Mn2CuGe (space group P4/mmm) by MACE-MPA-0 (machine-learned potential) => modulus of rigidity (Hill average) 63.89 GPa, Hill Young's modulus E$_H$ 164.3 GPa, elastic modulus C$_{11}$ 182.3 GPa, elastic modulus C$_{12}$ 97.12 GPa, elastic modulus C$_{13}$ 104.5 GPa, elastic modulus C$_{33}$ 173.5 GPa
Au$_2$CoIrSr$_8$ (space group I4/mmm) by SevenNet-0 (machine-learned potential) => modulus of rigidity (Hill average) 9.63 GPa, Hill Young's modulus E$_H$ 25.61 GPa, highest Gamma-point phonon wavenumber of the calculated cell 131.3 cm-1, alloy formation enthalpy from the P4/mmm parent compounds Sr$_4$IrAu and Sr$_4$CoAu -3.424 meV per atom, Poisson's ratio (Voigt–Reuss–Hill average) 0.329, longitudinal sound velocity v$_l$ (polycrystalline) 2.702 km/s